* orthorhombic Pd2Sn(010) surface (Pnma), t_film = 8.7 Å: DFT-PBEsol work function 4.71 eV
* tetragonal Sr8AuAs5 (I-4), neutral vacant As site (Va_As) (site 2 of 2), 28-atom supercell, elemental reference states: DFT-PBEsol formation energy 2.95 eV
* TaPt2Ni (Pmmn), (100) surface, 8.8 Å film: DFT-PBEsol density of states within about 0.2 eV of the Fermi level 0.627 states/eV per atom
* triclinic AuGaTe3(010) surface (P-1), t_film = 19.2 Å: HISS electron affinity 4.59 eV
* WMoS3Se, two-dimensional structure: DFT (LDA) (remark: doubtful) ionization energy 5.73 eV
* tetragonal Mo2GeSi3 (P4mm): MACE-MPA-0 (machine-learned potential) volume 14.0 Å³/atom
* rhombohedral YCd2SbO6 (R3), neutral vacant Cd site (Va_Cd) (site 2 of 2), 40 atoms/cell: DFT (r2SCAN) net spin moment of the cell 2 μB, largest spin moment on one atom 0.205 μB
* orthorhombic SrNiF4(010) surface (Cmc2_1), t_film = 7.2 Å: DFT (LDA) (remark: not the ground state; doubtful: it includes the strain energy of another functional's geometry) surface energy 0.58 J/m2
* tetragonal ThNAt (P4/nmm), two-dimensional structure, 2 monolayers: optB86b-vdW ionization energy 5.71 eV
* BaZnInGa2 (Imm2): PET-OMAD-S (machine-learned potential) formation energy -0.39 eV/atom
* Y2Co12P7 (P-6), S substituting for P (site 1 of 3), 1 in 14: r2SCAN+rVV10 (remark: doubtful: the cells may differ in a second way, such as a distortion that only some of them made, so their differences needn't come from the stated change) density of states within about 0.4 eV of the Fermi level 0.471 states/eV per atom, spin polarisation near the Fermi level 18.85 %, net spin moment of the cell 13.1 μB, largest spin moment on one atom 1.301 μB
* rhombohedral Mo2Ru4CuAl (R-3m): DFT (LDA) density of states within about 0.4 eV of the Fermi level 0.454 states/eV per atom
* indium monophosphide(110) surface, t_film = 18.7 Å: DFT (r2SCAN) calculated smallest direct gap 1.307 eV; vs experiment: bulk InP (cubic (-43m), F-43m): band gap = 1.35 eV
* L21 VRu2Ga(110) surface, t_film = 8.4 Å: hybrid DFT (HSE06) density of states within about 0.2 eV of the Fermi level 0.444 states/eV per atom
* orthorhombic BaCaGe(100) surface (Pnma), t_film = 17.0 Å: DFT-PBEsol work function 3.62 eV
* tetragonal LuSi2NbO8 (I-4), Sb-for-Si substitution (Sb_Si) (site 2 of 2), 1/8 substitution: r2SCAN+D3(BJ) substitution energy 6.68 eV
* trigonal Rb2NaRhCl6(11-20) surface (P-3m1), t_film = 10.4 Å: MS2 electron affinity 3.93 eV
* cubic PtZn3 (Pm-3m), neutral vacant Pt site (Va_Pt), 32 atoms/cell: vdW-DF2 density of states within about 0.4 eV of the Fermi level 0.355 states/eV per atom
* tetragonal Cs8K2Cu2O4TeS (I4/mmm): DFT-PBEsol energy of mixing from Cs4KCuO2Te and Cs4KCuO2S in the P4/mmm structure -0.803 meV/atom
* trigonal Zr6N (P-31m): BEEF-vdW volume 20.7 Å³/atom
* tetragonal MgPt2In(100) surface (I4/mmm), t_film = 8.3 Å: HISS (remark: doubtful: it includes the strain energy of another functional's geometry) surface energy 1.31 J/m2
* trigonal NaMgCuF6 (P312): DFT-PBEsol volume 12.6 Å³/atom
* RhNiCuZn (F-43m): MACE-MPA-0 (machine-learned potential) (remark: without LO-TO splitting) highest zone-center phonon frequency 214 cm-1
* monoclinic Cs4RhO4 (C2/m): AM05 (remark: doubtful) hole mass (harmonic mean over directions) 2.608 m_e